First-principles data

Crystal; Symmetry; Method; Volume [Å³/atom]
H2Y3; #194; r2SCAN+rVV10; 20